First-principles data

r²SCAN+rVV10 gives wurtzite AlN doped with 33.3% Y on the cation sites ((0001) film, 0% biaxial strain, one Al32Y16N48 SQS) a mean Bader charge of Al of 2.48 e, a mean Bader charge of Y of 1.96 e and a mean Bader charge of N of -2.31 e. transition-state theory with Eckart tunneling on ωB97M-V//ωB97X-D3(BJ) predicts that the ligand-exchange pathway from BBr3 + AlCl3 to BBr2Cl + AlBrCl2 in the gas phase (remark: not checked against measurements; overstated, as the saddle lies below the reactants) has a log10 of the reaction probability per collision (100 °C, high-pressure limit) of -1.9, a log10 of the reaction probability per collision (200 °C, high-pressure limit) of -2.7, a log10 of the reaction probability per collision (300 °C, high-pressure limit) of -3.2 and a log10 of the reaction probability per collision (400 °C, high-pressure limit) of -3.5. HSE06 predicts that copper substituting for hafnium in monoclinic HfO2 (space group No. 14) (total magnetization (μB): 1 for q = -2, 0 for q = -3) (remark: such values missed their lab check) has a relaxation energy (charge -2, from the geometry of charge -3) of 1.10 eV, a Huang Rhys factor (charge -2, from the geometry of charge -3) of 25, an effective phonon energy (charge -2, along the -2/-3 configuration coordinate) of 38 meV, a relaxation energy (charge -3, from the geometry of charge -2) of 1.11 eV, a Huang Rhys factor (charge -3, from the geometry of charge -2) of 28 and an effective phonon energy (charge -3, along the -2/-3 configuration coordinate) of 34 meV. rev-vdW-DF2 predicts that the band of the rock of NH2 bonded to Si (4 modes per cell) at the reacting site before the step N-H* + HfCl4 → N-HfCl3* + HCl on (2×1)-reconstructed Si(100) surface with each dimer capped by one NH2 and one H and all NH2 on the same side of the row (1.2 nm² supercell) has a harmonic wavenumber (intensity-weighted mean) of 841 cm-1. optB88-vdW//rev-vdW-DF2 predicts that the reaction RuF4* → RuF3* + F* on Al-terminated RuAl(100) precovered with 5.6 CH3 per nm² (1.07 nm² surface supercell) (remark: this method puts whole depositions too far uphill; the layer rearranges into a higher form than its reference, and a lower one may exist) has a reaction energy (each species adsorbed separately) of -1.23 eV. LAK on r²SCAN geometries predicts that a Ga atom (bonded to 4 O; 3.14 Å from the defect) at an O vacancy holding two H (charge +2; as one H on metal and a hydroxyl; the missing O was bonded to 1 In and 2 Ga; nearest metals Ga at 1.7 Å, In at 2.2 Å, Ga at 2.5 Å, Zn at 3.0 Å and Ga at 3.5 Å) in low-density a-InGaZnO4 (ρ = 5.53 g/cm³) (remark: such values missed their lab check; a learned potential made the glass) has a quadrupole coupling C_Q of ⁷¹Ga of -13.0 MHz. HSE06 gives an O vacancy with added H near the interface of amorphous HfO2 on amorphous InGaZn4O7 (5.4 Å into the amorphous HfO2 from interface 1) (remark: one site in one model; the defect moves or rebonds away from this site; a lower structure may be missing; the passivant doesn't stay bonded at the defect; not checked against measurements) a binding energy (positive if bound) relative to interstitial H 4.7 Å into the amorphous HfO2 (Fermi level at the VBM of amorphous InGaZn4O7) of -0.25 eV, a binding energy (positive if bound) relative to interstitial H 4.7 Å into the amorphous HfO2 (Fermi level at mid-gap of amorphous InGaZn4O7) of -0.25 eV and a binding energy (positive if bound) relative to interstitial H 4.7 Å into the amorphous HfO2 (Fermi level at the CBM of amorphous InGaZn4O7) of -0.25 eV. rev-vdW-DF2 predicts that SiBr2Cl2 adsorbed on Si-terminated hexagonal MoSi2(10-11) (remark: this method missed its lab check on binding energies) has a harmonic free energy of adsorption at 10 Pa (200 °C) of 0.80 eV, a harmonic free energy of adsorption at 10 Pa (300 °C) of 1.06 eV and a harmonic free energy of adsorption at 10 Pa (400 °C) of 1.31 eV. HISS gives O_i defect in amorphous In-Ga oxide, cation ratio In:Ga = 1:1 (peroxide configuration when the defect charge is 0, one O coordinated by two Ga (1.93, 1.94 Å), the other by Ga (1.98 Å) and In (2.15 Å)) (remark: a learned potential made the glass; not checked against measurements, and a related check on crystals missed; a single hole may be bound too weakly; one site in one model; includes a lasting rearrangement of the glass) an effective correlation energy U of -0.47 eV. TASK predicts that H_i near the Al2O3/GaN(0001) interface (in GaN, 5.1 Å from interface 2 on its N face (000-1) facing Al2O3, relaxed with 1 N bond(s) at charge +1 and 3 Ga bond(s) at charge -1) (remark: one site in one model; the same calculation in HSE06 missed its lab check) has a transition level above valence band of GaN (+1/-1) of 2.46 eV. r²SCAN ΔSCF on r²SCAN+rVV10 geometries predicts that an O atom (in C8H19MoN2O; bonded to H and Mo; accepting an H bond from O) of the adsorbed product of the step O-Mo(NtBu)2(NMe2)* + H2O → O-Mo(NtBu)2(OH)* + HNMe2 (earlier: Mo(NtBu)2(NMe2)2 binds at O-H and loses NMe2 as HNMe2) on α-cristobalite SiO2(101) with 4.9 single silanols per nm² (coverage 0.61 per nm²) (remark: not checked against measurements; the product may have lower forms) has a core-level O 1s binding-energy shift (relative to O bonded to 2 H in gaseous H2O) of -2.17 eV, an initial-state part of the O 1s shift (relative to O bonded to 2 H in gaseous H2O) of 0.88 eV and a final-state (screening) part of the O 1s shift (relative to O bonded to 2 H in gaseous H2O) of -3.05 eV. ωB97M-V//ωB97X-D3(BJ) gives the gas-phase dissociative ionization e⁻ + SnMe3(OMe) → SnMe2(OMe) + CH3⁺ + 2 e⁻ (remark: not checked against measurements) a thermochemical threshold energy at 0 K of 12.68 eV. rev-vdW-DF2 gives the reaction Ru(CH3)Cp(CO)2(g) + CH3CH2OH(g) → Ru(s) + CpH(g) + CH3CHO(g) + 2 CO(g) + CH4(g) (remark: this method missed its lab check, putting depositions too far uphill) an electronic reaction energy of 1.84 eV, a reaction free energy with each gas at 1 bar (200 °C) of -0.50 eV, a reaction free energy with each gas at 1 bar (300 °C) of -0.93 eV and a reaction free energy with each gas at 1 bar (400 °C) of -1.35 eV. scalar-relativistic r²SCAN gives a two-atom system of uncharged Si and Ta in free space (in the lowest electronic state located) an energy of the next electron configuration found above the lowest (0.25 Å apart) of 0.64 eV, an energy of the next electron configuration found above the lowest (0.4 Å apart) of 0.27 eV, an energy of the next electron configuration found above the lowest (0.5 Å apart) of 0.29 eV, an energy of the next electron configuration found above the lowest (0.6 Å apart) of 0.94 eV, an energy of the next electron configuration found above the lowest (0.8 Å apart) of 0.57 eV and an energy of the next electron configuration found above the lowest (1 Å apart) of 0.28 eV. ωB97M-V/SMD//B3LYP-D4 with no outer waters gives the aqueous [Fe(C5HF6O2)(H2O)4]²⁺ ion (octahedral, sextet, ligand bound by 2 carbonyl O; ligand, in any protonation state: hexafluoroacetylacetonate) an intrinsic atomic orbital charge on Fe of 1.97 e, an intrinsic atomic orbital charge on the hexafluoroacetylacetonate ligand of -0.57 e, a mean intrinsic atomic orbital charge per water ligand of 0.15 e, an intrinsic atomic orbital charge on the most positive H of 0.456 e and a spin population on Fe of 4.37. DLPNO-CCSD(T)/CBS//B3LYP-D4 plus ωB97M-V/SMD solvation predicts that the aqueous cleavage of the B-O bond of B(OH)F-OSi(OH)3 (a cluster model of borosilicate glass) by OH⁻ (3 further explicit waters, etchant at 1 mol/L, associative path) (remark: this method missed its lab check) has a Gibbs energy barrier at 25 °C (largest rise from the reactants or any minimum reached first) of 67.2 kJ/mol and a log10 of the Eyring rate per bond in s⁻¹ (25 °C, 1 mol/L of etchant) of 1.0.